Calculated properties

Within HSE06@PBE, zincblende BP [F-43m] is found to have a theoretical E_g of 2.00 eV. Measurements on BP (F-43m) find a band gap of 2.1 eV (zincblende, 300 K).
The (11-20) face of Zn2SrAsSb [P3m1] (6.5 Å film) was studied in DFT (r2SCAN) (remark: doubtful: it includes the strain energy of another functional's geometry), where its surface formation energy equals 0.54 J m-2.
Zinc incorporated on the thallium sublattice (Zn_Tl) in InTl [R-3m] (1 in 16) was studied in DFT (PBE) (remark: doubtful), where its D(E) averaged from about 0.4 eV below to about 0.4 eV above E_F equals 0.672 states/eV per atom.
Within DFT (PBE), the (11-20) surface of Ga2AuBi3 [P6/mmm] (8.2 Å film) is found to have a workfunction of 3.91 eV.